{"formula": "a single Co adatom on Ir(100)", "xc": "PBEsol", "remark": "the same calculation in r2SCAN+rVV10 missed its lab check on metal adatoms", "adsorption energy relative to the free atom (negative = bound) [eV]": -5.568}